Simulation summary

Within r²SCAN with HSE06 band edges, a missing La atom in La2ZnPdO6 (P2_1/c, monoclinic) (in equilibrium with the competing phases the host would decompose into) is found to have a formation energy with Fermi level in mid gap of 4.41 eV.